With r2SCAN+rVV10, we obtain for CsCaBiO3 (space group #11) an energy above the hull (EAH) of 75 meV per atom, a crystal binding energy relative to isolated atoms of 4.37 eV/atom, a crystal density of 5.42 g/cm³ and an energy of formation including the spin-orbit interaction of -1.964 eV/atom.
Calculations on CsAgI2Br6 (space group #1) with r2SCAN+rVV10 yield an energy above the hull (EAH) of 68 meV per atom, a crystal binding energy relative to isolated atoms of 2.09 eV/atom, a crystal density of 4.42 g/cm³ and an energy of formation including the spin-orbit interaction of -0.512 eV/atom.